Simulation summary

Ba3Zr2O7 (barium zirconium oxide) (I4/mmm, #139) was studied in derived from the RPA on formation and cohesion (on r²SCAN's orbitals), where its RPA-calculated energy of formation per atom of oxygen equals -5.97 eV.
Within derived from the RPA on formation and cohesion (on r²SCAN's orbitals), LaCuNb2O7 (lanthanum copper niobium oxide) (I-4m2, #119) is found to have a RPA-calculated energy of formation per atom of oxygen of -4.20 eV.
BaRu2O6 (P-31m) was studied in derived from the RPA on formation and cohesion (on r²SCAN's orbitals), where its RPA-calculated energy of formation per atom of oxygen equals -2.21 eV.
Within derived from the RPA on formation and cohesion (on r²SCAN's orbitals), scheelite-type ScVO4 (I4_1/a, #88) is found to have a RPA-calculated energy of formation per atom of oxygen of -4.49 eV.
NaCl-type SrO was studied in derived from the RPA on formation and cohesion (on r²SCAN's orbitals), where its RPA-calculated energy of formation per atom of oxygen equals -6.07 eV.
double perovskite Sr2AlTaO6 was studied in derived from the RPA on formation and cohesion (on r²SCAN's orbitals), where its RPA-calculated energy of formation per atom of oxygen equals -5.66 eV.
Tl2Pt2O7 (Fd-3m) was studied in derived from the RPA on formation and cohesion (on r²SCAN's orbitals), where its RPA-calculated energy of formation per atom of oxygen equals -1.25 eV.